DFT results

Calculations on C4H7BrINS2 (Cc) with r²SCAN+rVV10 yield a formation energy from the elements of -0.12 eV atom⁻¹.